DFT results

DFT-r2SCAN run on Si (space group #227), interstitial Ag at the perfect 60° dislocation, Burgers vector 1/2⟨110⟩, line along ⟨110⟩, glide plane (111), core structure: glide set, with a 5/7 ring and its core atoms paired along the line, one defect per 15.4 Å of line finished: dNN(Ag) at the dislocation core, q = +1 = 2.63 Å, Löwdin charge on Ag at the dislocation core in charge state +1 = 0.74 e, distance r from the core center, most stable site, charge state +1 = 0.6 Å, Voronoi excess volume, before segregation, of its most favourable core site at charge +1 = 3.5 %